Relaxed structures from a DFT study of Se on Si's site next to Zn on Si's site in Si (Fd-3m)

They can include metastable forms and reference structures, such as a clean host or a free molecule. Learned potentials proposed many of the starting structures, and made any amorphous part.

A periodic cell (SeSi254Zn, charge +1, net moment 1 μB), relaxed in HSE06:
256
Lattice="-10.8781 10.8781 10.8781 10.8781 -10.8781 10.8781 10.8781 10.8781 -10.8781" pbc="T T T"
Si 9.518 6.801 -6.793
Si 9.491 12.243 -6.797
Si 12.151 9.477 -6.724
Si 8.152 8.159 -5.441
Si 10.842 10.909 -5.409
Si 8.145 13.607 -5.431
Si 9.518 4.079 -4.08
Si 6.797 6.799 -4.079
Si 12.23 6.802 -4.086
Si 4.077 9.517 -4.079
Si 9.503 9.51 -4.067
Si 6.792 12.236 -4.078
Si 5.444 2.728 -2.725
Si 10.884 2.722 -2.723
Si 16.319 2.717 -2.718
Si 2.723 5.433 -2.716
Si 8.162 5.444 -2.723
Si 13.602 5.444 -2.726
Si 5.438 8.159 -2.721
Si 10.879 8.161 -2.718
Si 2.72 10.878 -2.72
Si 8.151 10.882 -2.714
Si 5.436 13.596 -2.72
Si 9.525 1.364 -1.365
Si 14.955 1.36 -1.36
Si 1.356 4.072 -1.354
Si 6.806 4.083 -1.363
Si 12.24 4.086 -1.365
Si 4.078 6.801 -1.361
Si 9.52 6.8 -1.36
Si 1.359 9.52 -1.36
Si 6.796 9.516 -1.357
Si 12.237 9.517 -1.354
Si 4.079 12.236 -1.36
Si 9.517 12.235 -1.356
Si 6.798 14.954 -1.361
Si 4.059 17.659 -1.37
Si 1.373 20.361 -1.36
Si 5.522 0.044 0.004
Si 10.882 0.004 -0.003
Si 2.758 2.717 -0.007
Si 13.599 2.724 -0.003
Si 19.033 2.718 0
Si 8.198 2.756 -0.005
Si 0.001 5.442 0
Si 5.446 5.446 -0.007
Si 10.895 5.456 -0.002
Si 2.72 8.161 -0.002
Si 8.161 8.161 0
Si 5.44 10.879 0
Si 2.715 13.593 -0.003
Si 8.157 13.596 0
Si 5.431 16.311 -0.011
Si 2.675 18.953 0.003
Si 1.279 1.44 1.319
Si 6.854 1.394 1.338
Si 1.325 17.622 1.338
Si 20.377 -1.36 1.36
Si 12.24 1.362 1.357
Si 17.669 1.364 1.357
Si 4.08 4.099 1.36
Si 9.544 4.102 1.359
Si 14.956 4.082 1.359
Si 1.355 6.807 1.357
Si 6.8 6.802 1.359
Si 12.247 6.807 1.363
Si 4.08 9.52 1.357
Si 9.519 9.517 1.362
Si 1.357 12.235 1.357
Si 6.801 12.235 1.361
Si 4.08 14.95 1.355
Si 10.882 -2.719 2.717
Si 8.175 0.011 2.711
Si 13.597 -0.002 2.716
Si 19.021 0.001 2.718
Si 5.455 2.727 2.684
Si 10.885 2.725 2.717
Si 16.313 2.722 2.721
Si -0.034 2.753 2.749
Si 8.159 5.438 2.715
Si 13.6 5.442 2.721
Si 2.719 5.454 2.718
Si -0.003 8.163 2.72
Si 5.44 8.162 2.716
Si 10.878 8.158 2.722
Si -2.723 10.876 2.721
Si 2.721 10.878 2.716
Si 8.161 10.878 2.721
Si -0.006 13.59 2.717
Si 5.438 13.593 2.717
Si 2.708 16.3 2.71
Si -0.007 19.021 2.684
Se 2.671 0.048 2.774
Si 14.956 -4.079 4.078
Si 6.816 -1.355 4.063
Si 12.24 -1.362 4.079
Si 17.669 -1.362 4.08
Si 9.529 1.362 4.079
Si 14.955 1.355 4.074
Si 1.354 4.107 4.081
Si 6.796 4.079 4.085
Si 12.241 4.08 4.08
Si -1.366 6.806 4.081
Si 4.081 6.807 4.08
Si 9.516 6.797 4.08
Si -4.081 9.519 4.083
Si 1.364 9.52 4.074
Si 6.798 9.52 4.078
Si -1.361 12.234 4.08
Si 4.082 12.235 4.079
Si 1.357 14.946 4.078
Si -4.078 14.96 4.08
Si 6.798 14.956 4.072
Si 4.074 17.66 4.063
Si 4.12 1.446 4.154
Si 16.317 -5.436 5.436
Si 2.746 -2.723 5.439
Si 8.169 -2.722 5.442
Si 13.598 -2.723 5.441
Si 5.443 -0.027 5.439
Si 10.884 -0.001 5.438
Si 16.312 0 5.439
Si 8.163 2.718 5.434
Si 13.598 2.712 5.432
Si -5.442 5.443 5.445
Si 5.438 5.445 5.437
Si 10.878 5.438 5.437
Si -0.01 5.452 5.447
Si -2.724 8.161 5.445
Si 2.72 8.163 5.439
Si 8.155 8.158 5.436
Si -5.439 10.878 5.443
Si 0.007 10.878 5.432
Si 5.442 10.877 5.441
Si -2.719 13.598 5.437
Si 2.72 13.592 5.438
Si 0.001 16.313 5.434
Si 5.441 16.306 5.442
Si 2.689 2.755 5.469
Si 9.519 -6.8 6.798
Si 14.959 -6.796 6.795
Si 6.797 -4.078 6.791
Si 12.237 -4.084 6.801
Si 4.077 -1.358 6.813
Si 9.524 -1.357 6.799
Si 1.355 1.364 6.819
Si 6.795 1.367 6.792
Si 12.24 1.358 6.798
Si -1.365 4.084 6.802
Si 4.087 4.095 6.811
Si 9.518 4.079 6.798
Si 14.956 4.067 6.789
Si -4.086 6.805 6.809
Si 1.362 6.805 6.8
Si 6.799 6.801 6.799
Si 12.238 6.795 6.799
Si -6.795 9.514 6.804
Si -1.348 9.519 6.789
Si 4.08 9.52 6.799
Si 9.515 9.516 6.795
Si -4.076 12.238 6.799
Si 1.361 12.236 6.798
Si 6.803 12.239 6.801
Si 4.077 14.951 6.799
Si 13.597 5.42 8.144
Si -2.701 10.878 8.144
Si 8.159 -5.44 8.156
Si 5.444 -2.725 8.161
Si 10.881 -2.721 8.16
Si 2.718 0.002 8.169
Si 8.153 -0.005 8.152
Si -0.009 2.728 8.168
Si 5.436 2.718 8.16
Si 10.875 2.713 8.155
Si -2.724 5.443 8.162
Si 2.716 5.446 8.164
Si 8.153 5.435 8.155
Si -5.443 8.163 8.177
Si 0.001 8.161 8.158
Si 5.438 8.159 8.157
Si 10.87 8.153 8.153
Si -8.147 10.866 8.177
Si 2.72 10.877 8.158
Si 8.164 10.875 8.162
Si 9.525 -9.515 9.524
Si 6.797 -6.797 9.515
Si 4.079 -4.079 9.519
Si 9.516 -4.078 9.515
Si 6.798 -1.36 9.519
Si 4.08 1.36 9.524
Si 9.512 1.357 9.513
Si 1.362 4.081 9.523
Si 6.797 4.077 9.518
Si 12.234 4.072 9.513
Si -1.356 6.799 9.517
Si 4.081 6.801 9.521
Si 9.514 6.792 9.515
Si -4.062 9.539 9.508
Si 1.361 9.519 9.518
Si 6.797 9.52 9.517
Si -6.764 12.224 9.519
Si 5.439 -5.439 10.879
Si 2.725 -2.717 10.88
Si 8.159 -2.72 10.879
Si 0 0 10.882
Si 5.436 -0.006 10.88
Si 10.873 -0.001 10.875
Si 2.719 2.719 10.882
Si 8.142 2.702 10.876
Si 0.001 5.44 10.879
Si 5.437 5.436 10.878
Si 10.841 5.399 10.873
Si -2.713 8.166 10.867
Si 2.719 8.158 10.878
Si 8.152 8.151 10.871
Si 10.881 10.839 10.871
Si 5.436 10.878 10.876
Zn -6.725 9.443 12.085
Si 9.503 -6.784 12.229
Si 6.794 -4.075 12.237
Si 4.079 -1.36 12.241
Si 9.516 -1.358 12.237
Si 1.363 1.356 12.24
Si 6.79 1.351 12.241
Si -1.352 4.071 12.234
Si 4.08 4.078 12.24
Si 9.496 4.054 12.237
Si -4.065 6.785 12.215
Si 1.362 6.796 12.239
Si 6.796 6.797 12.238
Si -1.353 9.517 12.233
Si 4.077 9.517 12.235
Si 8.151 -5.431 13.602
Si 5.438 -2.719 13.602
Si 2.721 -0.001 13.602
Si 0.004 2.715 13.6
Si 5.439 2.719 13.6
Si -2.708 5.428 13.594
Si 2.72 5.436 13.599
Si 8.159 5.439 13.593
Si -5.372 8.092 13.64
Si 5.436 8.157 13.595
Si 6.791 -6.793 14.959
Si 4.079 -4.078 14.961
Si 1.36 -1.361 14.961
Si -1.356 1.358 14.96
Si 4.081 1.359 14.961
Si 1.361 4.076 14.96
Si -1.359 6.799 14.951
Si 2.719 -2.72 16.322
Si 0.004 -0.002 16.323
Si -2.718 2.718 16.317
Si 2.721 2.715 16.323
Si 0.001 5.437 16.317
Si 1.369 1.35 17.688
Si 0.005 2.714 19.036

A periodic cell (SeSi254Zn), relaxed in HSE06:
256
Lattice="-10.8781 10.8781 10.8781 10.8781 -10.8781 10.8781 10.8781 10.8781 -10.8781" pbc="T T T"
Si 9.518 9.518 -9.516
Si 10.876 8.157 -8.157
Si 8.158 10.88 -8.159
Si 12.238 9.515 -6.797
Si 8.147 8.158 -5.451
Si 5.441 10.879 -5.438
Si 5.438 16.293 -5.418
Si 4.086 4.091 -4.067
Si 6.798 6.799 -4.081
Si 12.236 6.794 -4.08
Si 4.079 9.52 -4.079
Si 9.505 9.514 -4.097
Si 6.803 12.237 -4.074
Si 4.083 14.94 -4.066
Si 5.438 2.716 -2.717
Si 16.316 2.726 -2.716
Si 2.715 5.445 -2.714
Si 8.156 5.436 -2.722
Si 13.603 5.429 -2.729
Si 5.438 8.158 -2.721
Si 10.857 8.159 -2.744
Si 2.717 10.877 -2.719
Si 8.164 10.873 -2.717
Si 5.439 13.585 -2.708
Si 2.724 16.319 -2.725
Si 4.08 1.361 -1.354
Si 14.956 1.363 -1.36
Si 20.392 1.361 -1.353
Si 1.358 4.084 -1.353
Si 6.798 4.078 -1.36
Si 12.236 4.078 -1.365
Si 4.08 6.801 -1.357
Si 9.52 6.793 -1.366
Si 14.927 6.798 -1.36
Si 6.799 9.518 -1.36
Si 12.235 9.48 -1.388
Si 4.077 12.232 -1.354
Si 1.358 20.396 -1.354
Si -0.001 0.001 0.003
Si 10.876 0.001 -0.002
Si 16.318 0.004 -0.001
Si 2.718 2.721 0.003
Si 8.147 2.707 0
Si 13.598 2.723 0
Si 5.438 5.437 0
Si 10.857 5.415 0.001
Si 13.557 8.143 -0.016
Si 2.716 8.158 -0.001
Si 8.156 8.151 -0.008
Si 10.883 10.838 -0.016
Si 5.437 10.873 0.001
Si 2.718 13.599 -0.002
Si 8.156 13.595 0.001
Si 0.012 16.328 0
Si 12.235 6.771 1.322
Si 4.081 -1.362 1.363
Si 9.518 -1.358 1.359
Si 14.959 -1.357 1.358
Si 1.365 1.355 1.363
Si 6.793 1.353 1.362
Si 12.238 1.362 1.357
Si 17.677 1.363 1.361
Si -1.351 4.07 1.363
Si 4.079 4.08 1.362
Si 9.505 4.062 1.356
Si 14.96 4.085 1.357
Si 1.357 6.799 1.361
Si 6.799 6.798 1.359
Si 4.076 9.516 1.358
Si 9.506 9.518 1.359
Si 1.357 12.237 1.357
Si 6.793 12.239 1.359
Si -1.343 14.971 1.356
Si 4.077 14.958 1.359
Si 1.366 17.683 1.362
Si 5.439 -2.72 2.723
Si 10.877 -2.716 2.721
Si 2.723 -0.003 2.722
Si 8.158 -0.001 2.722
Si 13.601 0.003 2.716
Si 0.006 2.713 2.719
Si 5.441 2.721 2.721
Si 10.878 2.719 2.718
Si 16.317 2.723 2.719
Si -2.71 5.429 2.714
Si 2.717 5.439 2.719
Si 8.164 5.441 2.715
Si 13.601 5.446 2.716
Si 10.883 8.143 2.68
Si -0.004 8.158 2.719
Si 5.437 8.16 2.715
Si 2.716 10.875 2.716
Si 8.148 10.877 2.718
Si 0 13.597 2.719
Si 5.435 13.599 2.721
Si 2.72 16.318 2.722
Si 4.078 -4.079 4.082
Si 9.514 -4.073 4.081
Si 14.958 -4.074 4.081
Si 6.798 -1.359 4.082
Si 12.243 -1.357 4.074
Si 17.671 -1.358 4.073
Si -1.357 1.358 4.08
Si 4.082 1.359 4.082
Si 9.521 1.36 4.078
Si 14.96 1.362 4.079
Si -4.075 4.078 4.081
Si 1.361 4.076 4.08
Si 6.803 4.084 4.078
Si 12.245 4.081 4.072
Si -1.359 6.794 4.081
Si 4.077 6.804 4.073
Si 9.526 6.805 4.082
Si -4.052 9.48 4.082
Si 1.357 9.515 4.079
Si 6.793 9.518 4.081
Si 12.167 9.476 4.15
Si -1.362 12.23 4.072
Si 4.076 12.233 4.074
Si 9.497 12.24 4.082
Si 1.359 14.955 4.078
Si 6.792 14.962 4.081
Si -1.365 17.672 4.078
Si 5.437 -5.436 5.445
Si 10.87 -5.43 5.447
Si 16.316 -5.437 5.436
Si 2.72 -2.72 5.443
Si 8.155 -2.718 5.445
Si 13.596 -2.716 5.44
Si 0 -0.001 5.439
Si 5.439 0 5.443
Si 10.884 0 5.433
Si -2.718 2.717 5.44
Si 2.72 2.719 5.439
Si 8.16 2.72 5.436
Si 13.598 2.719 5.439
Si 0.002 5.437 5.439
Si 10.883 5.436 5.434
Si 5.439 5.45 5.427
Si 2.718 8.157 5.441
Si 8.156 8.159 5.436
Si -5.423 10.838 5.434
Si 0 10.877 5.439
Si 5.435 10.879 5.44
Si -2.717 13.592 5.434
Si 2.72 13.591 5.433
Si -0.001 16.315 5.436
Si -2.696 8.159 5.46
Si 10.851 10.902 5.466
Si 9.512 -6.793 6.805
Si 6.79 -4.07 6.81
Si 12.236 -4.073 6.803
Si 4.082 -1.362 6.804
Si 9.527 -1.356 6.79
Si 1.367 1.352 6.801
Si 6.803 1.361 6.798
Si 12.239 1.36 6.796
Si -1.358 4.077 6.8
Si 4.083 4.093 6.782
Si 9.52 4.08 6.797
Si -4.074 6.793 6.797
Si 1.36 6.794 6.804
Si 6.799 6.799 6.797
Si 12.235 6.805 6.791
Si -6.798 9.518 6.811
Si -1.343 9.514 6.812
Si 4.077 9.518 6.799
Si 9.506 9.511 6.811
Si -4.086 12.241 6.791
Si 1.359 12.236 6.796
Si 6.792 12.239 6.803
Si 4.076 14.948 6.79
Si -1.361 14.955 6.797
Si 8.168 -0.006 8.149
Si 5.438 2.741 8.134
Si 10.87 -8.151 8.168
Si 8.152 -5.432 8.165
Si 5.433 -2.714 8.18
Si 10.872 -2.718 8.162
Si 2.723 -0.003 8.166
Si 0.005 2.714 8.155
Si 10.881 2.72 8.157
Si -2.717 5.436 8.161
Si 2.724 5.433 8.161
Si 8.161 5.442 8.156
Si -5.432 8.151 8.161
Si 0.012 8.158 8.17
Si 5.439 8.159 8.157
Si 10.881 8.159 8.161
Si -8.157 10.877 8.169
Si -2.722 10.873 8.153
Si 2.72 10.88 8.159
Si 8.153 10.882 8.164
Si -0.001 13.595 8.157
Si 6.79 -6.788 9.527
Si 9.507 -4.07 9.527
Si 12.235 -1.359 9.518
Si 6.799 -1.33 9.518
Si -1.352 1.362 9.524
Si 4.117 1.363 9.491
Si 9.519 1.361 9.514
Si -4.08 4.078 9.519
Si 1.357 4.071 9.524
Si 6.805 4.078 9.512
Si 12.239 4.084 9.513
Si -6.799 6.798 9.518
Si -1.358 6.799 9.519
Si 4.08 6.799 9.518
Si 9.52 6.799 9.518
Si -4.079 9.518 9.518
Si 1.366 9.52 9.524
Si 6.796 9.517 9.521
Si -1.365 12.237 9.513
Si 8.155 -8.152 10.88
Si 5.433 -5.418 10.884
Si 10.872 -5.436 10.88
Si 8.137 -2.714 10.884
Si 5.455 0.04 10.862
Si 10.874 0 10.878
Si 2.759 2.714 10.862
Si 8.182 2.741 10.879
Si -5.439 5.437 10.879
Si 0.003 5.441 10.879
Si 5.447 5.441 10.87
Si -8.154 8.16 10.88
Si -2.718 8.158 10.879
Si 2.724 8.161 10.88
Si 8.16 8.159 10.878
Si -5.441 10.873 10.88
Zn 4.193 -1.474 12.124
Si 9.513 -1.362 12.235
Si 1.289 1.43 12.196
Si 6.826 1.363 12.2
Si -1.372 4.091 12.231
Si 4.08 4.091 12.237
Si -4.082 6.801 12.237
Si 1.358 6.805 12.237
Si 6.799 6.799 12.237
Si 6.799 -4.08 12.268
Si 5.455 -2.736 13.638
Se 2.677 0.043 13.64
Si 8.151 -0.003 13.594
Si -0.027 2.747 13.622
Si 5.455 2.714 13.558
Si -2.725 5.445 13.602
Si 2.721 5.449 13.596
Si 8.156 5.433 13.593
Si 5.437 8.161 13.593
Si 4.117 -4.107 14.961
Si 4.121 1.43 15.028
Si 1.357 4.1 14.96
Si 6.793 4.071 14.96
Si 2.759 -2.736 16.312
Si -2.729 2.727 16.325
Si 2.695 2.747 16.344
Si 1.357 1.362 17.698

A periodic cell (SeSi254Zn, charge +1, net moment 1 μB), relaxed in DD-r2SCAN (8.5% exact exchange):
256
Lattice="-10.8755 10.8755 10.8755 10.8755 -10.8755 10.8755 10.8755 10.8755 -10.8755" pbc="T T T"
Si 9.516 6.799 -6.791
Si 9.489 12.24 -6.795
Si 12.15 9.474 -6.723
Si 8.15 8.158 -5.439
Si 10.842 10.904 -5.41
Si 8.144 13.604 -5.429
Si 4.08 4.081 -4.082
Si 9.516 4.078 -4.078
Si 6.795 6.797 -4.078
Si 12.227 6.801 -4.085
Si 4.076 9.515 -4.078
Si 9.501 9.508 -4.067
Si 6.791 12.233 -4.076
Si 5.442 2.726 -2.723
Si 10.881 2.722 -2.722
Si 16.314 2.716 -2.717
Si 2.722 5.433 -2.715
Si 8.16 5.443 -2.722
Si 13.598 5.443 -2.725
Si 5.437 8.158 -2.72
Si 10.876 8.16 -2.717
Si 2.719 10.875 -2.719
Si 8.149 10.879 -2.713
Si 5.435 13.594 -2.719
Si 9.522 1.363 -1.363
Si 14.951 1.36 -1.36
Si 1.354 4.073 -1.354
Si 6.803 4.082 -1.362
Si 12.236 4.085 -1.364
Si 4.077 6.8 -1.36
Si 9.518 6.799 -1.359
Si 1.358 9.519 -1.36
Si 6.794 9.514 -1.357
Si 12.234 9.515 -1.354
Si 4.077 12.234 -1.359
Si 9.514 12.233 -1.355
Si 6.796 14.951 -1.36
Si 4.058 17.659 -1.367
Si 1.372 20.359 -1.358
Si 5.51 0.037 0.008
Si 10.879 0.004 -0.002
Si 16.31 0 -0.001
Si 2.755 2.717 -0.007
Si 13.595 2.723 -0.003
Si 19.028 2.718 0
Si 8.192 2.753 -0.004
Si 0 5.441 0
Si 5.444 5.444 -0.006
Si 10.891 5.453 -0.001
Si 2.718 8.159 -0.001
Si 8.159 8.159 0
Si 5.438 10.876 0
Si 2.715 13.591 -0.002
Si 8.155 13.593 0
Si 5.431 16.309 -0.009
Si 2.681 18.96 0.008
Si 1.279 1.439 1.318
Si 6.846 1.389 1.337
Si 1.329 17.624 1.337
Si 20.372 -1.36 1.361
Si 12.236 1.362 1.357
Si 17.664 1.363 1.358
Si 4.078 4.097 1.361
Si 9.539 4.099 1.359
Si 14.952 4.081 1.359
Si 1.355 6.805 1.358
Si 6.798 6.8 1.36
Si 12.243 6.805 1.362
Si 4.079 9.518 1.358
Si 9.516 9.515 1.362
Si 1.356 12.233 1.357
Si 6.799 12.233 1.36
Si 4.078 14.949 1.355
Si 10.879 -2.718 2.717
Si 8.171 0.01 2.711
Si 13.593 -0.002 2.716
Si 19.017 0.001 2.718
Si 5.453 2.725 2.685
Si 10.882 2.724 2.717
Si 16.309 2.722 2.72
Si -0.032 2.751 2.748
Si 8.156 5.437 2.715
Si 13.596 5.441 2.721
Si 2.717 5.452 2.718
Si -0.004 8.161 2.72
Si 5.438 8.16 2.717
Si 10.875 8.156 2.721
Si -2.722 10.873 2.721
Si 2.72 10.876 2.716
Si 8.158 10.875 2.721
Si -0.006 13.588 2.717
Si 5.436 13.591 2.717
Si 2.708 16.299 2.711
Si -0.007 19.017 2.684
Se 2.679 0.039 2.764
Si 14.952 -4.078 4.078
Si 6.81 -1.358 4.06
Si 12.236 -1.362 4.078
Si 17.664 -1.361 4.079
Si 9.525 1.361 4.077
Si 14.951 1.356 4.074
Si 1.354 4.105 4.081
Si 6.795 4.078 4.085
Si 12.238 4.08 4.079
Si 17.665 4.084 4.08
Si -1.366 6.805 4.08
Si 4.079 6.805 4.079
Si 9.513 6.795 4.08
Si -4.08 9.517 4.082
Si 1.363 9.518 4.074
Si 6.797 9.518 4.078
Si -1.361 12.232 4.079
Si 4.08 12.233 4.078
Si 1.357 14.944 4.077
Si -4.077 14.956 4.08
Si 4.077 17.659 4.06
Si 4.12 1.443 4.152
Si 10.876 -5.439 5.438
Si 16.313 -5.435 5.435
Si 2.745 -2.724 5.437
Si 8.166 -2.72 5.44
Si 13.594 -2.722 5.44
Si 5.442 -0.027 5.437
Si 10.88 0 5.437
Si 16.308 0 5.438
Si 8.16 2.717 5.433
Si 13.594 2.713 5.432
Si -5.441 5.442 5.444
Si 5.436 5.444 5.436
Si 10.875 5.437 5.437
Si -0.01 5.45 5.446
Si -2.724 8.159 5.444
Si 2.718 8.161 5.438
Si 8.153 8.156 5.435
Si -5.438 10.876 5.442
Si 0.005 10.875 5.432
Si 5.44 10.875 5.44
Si -2.718 13.595 5.437
Si 2.719 13.589 5.437
Si 0.001 16.309 5.433
Si 5.439 16.304 5.44
Si 2.689 2.752 5.466
Si 9.516 -6.797 6.796
Si 6.795 -4.077 6.79
Si 12.233 -4.082 6.8
Si 4.076 -1.358 6.811
Si 9.521 -1.357 6.797
Si 1.355 1.363 6.817
Si 6.793 1.367 6.791
Si 12.236 1.358 6.797
Si -1.365 4.083 6.801
Si 4.086 4.093 6.809
Si 9.516 4.078 6.797
Si 14.952 4.068 6.789
Si -4.085 6.804 6.807
Si 1.36 6.803 6.799
Si 6.797 6.799 6.798
Si 12.235 6.794 6.798
Si -6.794 9.512 6.803
Si -1.349 9.517 6.789
Si 4.079 9.518 6.798
Si 9.513 9.514 6.794
Si -4.075 12.235 6.798
Si 1.36 12.233 6.797
Si 6.8 12.236 6.8
Si 4.075 14.949 6.797
Si 13.594 5.421 8.144
Si -2.702 10.875 8.144
Si 8.157 -5.438 8.155
Si 5.442 -2.723 8.16
Si 10.877 -2.72 8.158
Si 2.717 0.001 8.167
Si 8.151 -0.004 8.151
Si -0.008 2.727 8.166
Si 5.434 2.717 8.159
Si 10.872 2.713 8.154
Si -2.723 5.442 8.161
Si 2.715 5.444 8.162
Si 8.151 5.434 8.154
Si -5.442 8.16 8.176
Si 0 8.159 8.157
Si 5.436 8.157 8.156
Si 10.867 8.152 8.152
Si -8.146 10.864 8.175
Si 2.718 10.875 8.157
Si 8.161 10.872 8.16
Si 9.521 -9.512 9.522
Si 6.795 -6.795 9.513
Si 4.078 -4.078 9.517
Si 9.514 -4.077 9.513
Si 6.796 -1.36 9.517
Si 4.079 1.36 9.522
Si 9.509 1.358 9.512
Si 1.361 4.08 9.52
Si 6.795 4.076 9.517
Si 12.231 4.072 9.512
Si -1.357 6.798 9.516
Si 4.08 6.799 9.519
Si 9.512 6.79 9.513
Si -4.065 9.536 9.509
Si 1.36 9.516 9.516
Si 6.794 9.517 9.516
Si -6.765 12.222 9.518
Si 5.437 -5.438 10.876
Si 2.723 -2.716 10.878
Si 8.156 -2.719 10.877
Si -0.001 0 10.879
Si 5.434 -0.005 10.878
Si 10.87 -0.001 10.873
Si 2.718 2.719 10.879
Si 8.141 2.703 10.874
Si 0.001 5.439 10.876
Si 5.435 5.435 10.875
Si 10.841 5.402 10.872
Si 8.15 8.15 10.869
Si -2.715 8.163 10.867
Si 2.717 8.156 10.876
Si 10.877 10.839 10.869
Zn -6.715 9.434 12.084
Si 9.501 -6.782 12.227
Si 6.793 -4.074 12.234
Si 4.078 -1.359 12.238
Si 9.513 -1.358 12.235
Si 1.362 1.357 12.237
Si 6.789 1.351 12.238
Si -1.353 4.071 12.231
Si 4.078 4.077 12.238
Si 9.495 4.055 12.234
Si -4.069 6.787 12.218
Si 1.361 6.795 12.236
Si 6.794 6.796 12.235
Si -1.355 9.515 12.231
Si 4.076 9.515 12.233
Si 8.149 -5.43 13.6
Si 5.436 -2.718 13.599
Si 2.719 -0.001 13.598
Si 0.004 2.715 13.597
Si 5.438 2.719 13.597
Si -2.709 5.428 13.591
Si 2.719 5.436 13.596
Si 8.157 5.438 13.59
Si -5.386 8.105 13.625
Si 5.434 8.156 13.592
Si -4.08 4.078 14.947
Si -1.359 6.798 14.947
Si 4.077 -4.077 14.958
Si 1.359 -1.361 14.957
Si -1.357 1.358 14.956
Si 4.079 1.359 14.957
Si 1.36 4.075 14.956
Si 2.718 -2.719 16.318
Si 0.003 -0.002 16.319
Si -2.718 2.718 16.313
Si 2.72 2.715 16.319
Si 1.368 1.35 17.683
Si 0.004 2.714 19.031
